Computed values

Within HISS, a Si dangling bond (backed by two C and one O) near the interface of SiO2 on 3C-SiC(001) (0.8 Å into the 3C-SiC from interface 1, total charge +1, reaction: Si-H + H in a bond of the channel → bare Si + H2) (remark: one path at one site in one model; the bonds that change differ from those named; an end point may not be fully relaxed; more than one step, with one saddle converged; the same calculation in HSE06 missed its lab check) is found to have an activation barrier in the forward direction of 1.73 eV and a reverse barrier of 1.33 eV.
Within r²SCAN, an O vacancy near the GeO2/Ge(001) interface (model 2) (1.5 Å into the Ge from interface 1, total charge +1, reaction: Ge-H-Ge → Ge-Ge + H on a nearby anion) (remark: one path at one site in one model; not checked against measurements) is found to have an activation barrier in the forward direction of 0.84 eV.
Within HSE, an O vacancy near the interface of SiO2 on the polar faces of Al0.25Ga0.75N (1.1 Å into the amorphous SiO2 from interface 2, the N face, (000-1), of Al0.25Ga0.75N against SiO2, total charge 0, reaction: Si-Si + a free H atom → Si• + H-Si, or a bridge of H) (remark: one path at one site in one model; not checked against measurements) is found to have an activation barrier in the forward direction of 0.63 eV, a reverse barrier of 1.70 eV and an energy change of the reaction (products minus reactants) of -1.07 eV.
Within r2SCAN+rVV10, a Si dangling bond back-bonded to three O atoms near the SiO2/Si(110) interface (4.3 Å into the amorphous SiO2 from interface 2, total charge 0, reaction: Si-H + H2O → Si-OH + H2) (remark: one path at one site in one model; may include a change elsewhere in the stack; the reactants have a lower arrangement; not checked against measurements) is found to have an activation barrier in the forward direction of 0.87 eV and an energy change of the reaction (products minus reactants) of -1.25 eV.
Within HISS, V_O defect in the interface region of a-ZrO2 on a-Al2O3 (0.9 Å into the amorphous Al2O3 from interface 1, total charge +2, reaction: H in the O vacancy + H on a nearby anion → the vacancy + H2) (remark: one path at one site in one model; an end point may not be fully relaxed; may include a change elsewhere in the stack; not checked against measurements) is found to have an activation barrier in the forward direction of 0.92 eV.
a regular Si-O bond near the interface of HfO2/nitrided SiO2 on Si(001) (1.4 Å into the amorphous SiO2 from interface 2, the first interface of SiO2 with HfO2, total charge 0, reaction: Si-O + H2O → Si-OH + H-O) was studied in RPBE (remark: one path at one site in one model; the reactants have a lower arrangement; not checked against measurements), where its activation barrier in the forward direction equals 1.08 eV and its energy change of the reaction (products minus reactants) equals 0.62 eV.
a Si dangling bond (backed by one Ge, one O and one Si) near the interface of HfO2/SiO2 on Si0.5Ge0.5(001) strained to Si (0.7 Å into the Si0.5Ge0.5 from interface 1, the upper (001) face of Si0.5Ge0.5 against SiO2, total charge 0, reaction: Si-H → H in one of that atom's back bonds) was studied in HSE (remark: one path at one site in one model; this method missed its lab check), where its activation barrier in the forward direction equals 2.19 eV.
a Ge dangling bond (backed by two Ge and one O) near the interface of Al2O3 on Ge(001) (0.3 Å into the Ge from interface 2, the lower (001) face of Ge against Al2O3, total charge 0, reaction: Ge-H + HF → Ge-F + H2) was studied in r2SCAN+rVV10 (remark: one path at one site in one model; the reactants have a lower arrangement; not checked against measurements), where its activation barrier in the forward direction equals 1.28 eV.
an O vacancy near the interface of amorphous Al2O3 on SnO(001) (6.0 Å into the amorphous Al2O3 from interface 1, total charge 0, reaction: the O vacancy + H2 → 2 H on its cations) was studied in r2SCAN+rVV10 (remark: one path at one site in one model; not checked against measurements), where its activation barrier in the forward direction equals 0.52 eV, its reverse barrier equals 2.04 eV and its energy change of the reaction (products minus reactants) equals -1.52 eV.
Within HISS, V_O near the HfO2/Si(001) interface (6.5 Å into the amorphous HfO2 from interface 1, the upper (001) face of Si against HfO2, total charge +2, reaction: H in the O vacancy + H on a nearby anion → the vacancy + H2) (remark: one path at one site in one model; the H2 is bound to the site; a doubtful saddle; no saddle lies above both ends; not checked against measurements) is found to have an activation barrier in the forward direction of 1.18 eV.
Within HSE, an O vacancy near the interface of amorphous HfO2 on amorphous SiO2 (model 2) (0.3 Å into the amorphous HfO2 from interface 1, total charge 0, reaction: the O vacancy + H2 → 2 H on its cations) (remark: one path at one site in one model; the H2 is bound to the site; may include a change elsewhere in the stack; the start is hardly a minimum; not checked against measurements) is found to have an activation barrier in the forward direction of 0.03 eV and an energy change of the reaction (products minus reactants) of -1.31 eV.
an O dangling bond with one Si back-bond near the SiO2/Si0.75Ge0.25(110) interface, with the Si0.75Ge0.25 strained to Si (5.7 Å into the amorphous SiO2 from interface 1, total charge 0, reaction: O-H + H′2 → O-H′ + HH′) was studied in RPBE (remark: one path at one site in one model; the same calculation in HSE06 missed its lab check), where its activation barrier in the forward direction equals 2.66 eV, its reverse barrier equals 2.66 eV and its energy change of the reaction (products minus reactants) equals 0.00 eV.
Within HISS, a regular Zr-O bond in the interfacial region of orthorhombic Hf0.5Zr0.5O2(100) on amorphous SiO2 (0.6 Å into the orthorhombic Hf0.5Zr0.5O2 from interface 1, total charge 0, reaction: Zr-O + H2O → Zr-OH + H-O) (remark: one path at one site in one model; a route with other bond changes is lower; not checked against measurements) is found to have an activation barrier in the forward direction of 0.31 eV and a reverse barrier of 0.78 eV.
Within HISS, a Ga dangling bond (back-bonds to two As and one O) near Al2O3 on In0.5Ga0.5As(001) with a cation-terminated surface (0.5 Å into the In0.5Ga0.5As from interface 1, the upper cation-terminated (001) face of In0.5Ga0.5As against Al2O3, total charge 0, reaction: among the atoms of Ga-H + HCl, a step that breaks Cl-H and forms In-Cl, Al-O and H-H) (remark: one path at one site in one model; a more direct path may be much lower; the H2 is bound to the site; an end point may not be fully relaxed; not checked against measurements) is found to have an activation barrier in the forward direction of 0.13 eV.
Within HISS, an Ga3≡N• dangling bond near the Si3N4/polar Al0.25Ga0.75N interfaces (0.9 Å into the Al0.25Ga0.75N from interface 2, the N face, (000-1), of Al0.25Ga0.75N against Si3N4, total charge 0, reaction: N-H → bare N + H on a nearby anion) (remark: one path at one site in one model; not checked against measurements) is found to have an activation barrier in the forward direction of 0.58 eV, a reverse barrier of 0.46 eV and an energy change of the reaction (products minus reactants) of 0.13 eV.
an O-vacancy center near the dielectric/semiconductor interface of HfO2/SiO2/s-Si0.75Ge0.25(001) (strained to Si) (1.2 Å into the amorphous SiO2 from interface 1, the upper (001) face of Si0.75Ge0.25 against SiO2, total charge 0, reaction: Si-Si + HF → Si-F + H-Si) was studied in r²SCAN (remark: one path at one site in one model; may include a change elsewhere in the stack; not checked against measurements), where its activation barrier in the forward direction equals 0.93 eV, its reverse barrier equals 3.28 eV and its energy change of the reaction (products minus reactants) equals -2.35 eV.
V_O defect in the interface region of a-Al2O3 on a-SiO2 (2.1 Å into the amorphous Al2O3 from interface 1, total charge +2, reaction: H in the O vacancy + H on a nearby anion → the vacancy + H2) was studied in HISS (remark: one path at one site in one model; an end point may not be fully relaxed; may include a change elsewhere in the stack; the path dips below its start; the reactants have a lower arrangement; not checked against measurements), where its activation barrier in the forward direction equals 1.03 eV and its energy change of the reaction (products minus reactants) equals -0.10 eV.
a threefold-coordinated C atom with one dangling bond and three Si neighbours, near the interface between Al2O3 and 4H-SiC(0001) (0.9 Å into the 4H-SiC from interface 2, the C face, (000-1), of 4H-SiC against Al2O3, total charge 0, reaction: C-H + H′2 → C-H′ + HH′) was studied in RPBE (remark: one path at one site in one model; the same calculation in HSE06 missed its lab check), where its activation barrier in the forward direction equals 1.30 eV, its reverse barrier equals 1.30 eV and its energy change of the reaction (products minus reactants) equals 0.00 eV.
regular Al–O bond, near-interface, Al2SiO5 on GaN(0001) (1.4 Å into the amorphous Al2SiO5 from interface 1, the Ga face, (0001), of GaN against Al2SiO5, total charge 0, reaction: Al-O + H2 → Al-H + H-O) was studied in RPBE (remark: one path at one site in one model; the bonds that change differ from those named; not checked against measurements), where its activation barrier in the forward direction equals 2.49 eV, its reverse barrier equals 0.50 eV and its energy change of the reaction (products minus reactants) equals 1.99 eV.
Within r²SCAN, V_O defect in the interface region of a-La2O3 on a-SiO2 (5.9 Å into the amorphous SiO2 from interface 1, total charge 0, reaction: Si-Si + H2 → Si-H + H-Si) (remark: one path at one site in one model; not checked against measurements) is found to have an activation barrier in the forward direction of 1.95 eV, a reverse barrier of 2.62 eV and an energy change of the reaction (products minus reactants) of -0.67 eV.
Within HISS, a Sb_2O≡Ga• centre near the interface of Al2O3 on Ga-terminated GaSb(001) (0.2 Å into the GaSb from interface 1, the upper cation-terminated (001) face of GaSb against Al2O3, total charge 0, reaction: Ga• + HF → Ga-F + H) (remark: one path at one site in one model; the released atom ends up bonded, not free; an end point may not be fully relaxed; more than one step, with one saddle converged; the path dips below its start; the reactants have a lower arrangement; not checked against measurements) is found to have an activation barrier in the forward direction of 0.64 eV.
Within HSE06+D3(BJ), an O dangling bond on an O with a single Al neighbor near the interface of amorphous Al2O3 on single-layer WSe2 (1.1 Å into the amorphous Al2O3 from interface 2, total charge 0, reaction: O-H + H′2 → O-H′ + HH′) (remark: one path at one site in one model; not checked against measurements) is found to have an activation barrier in the forward direction of 1.79 eV, a reverse barrier of 1.79 eV and an energy change of the reaction (products minus reactants) of 0.00 eV.
an As dangling bond (backed by two Ga) near the interface of Al2O3 on As-terminated GaAs(001) (0.7 Å into the GaAs from interface 1, the upper As-terminated (001) face of GaAs against Al2O3, total charge 0, reaction: As-H → H in one of that atom's back bonds) was studied in HISS (remark: one path at one site in one model; the bonds that change differ from those named; not checked against measurements), where its activation barrier in the forward direction equals 1.71 eV.
a regular Ga-O bond near the interface of amorphous SiO2 on β-Ga2O3(-201) (0.0 Å into the β-Ga2O3 from interface 1, total charge 0, reaction: Ga-O + NH3 → Ga-NH2 + H-O) was studied in HISS (remark: one path at one site in one model; an end point may not be fully relaxed; more than one step, with one saddle converged; the path dips below its start; not checked against measurements), where its activation barrier in the forward direction equals 0.72 eV.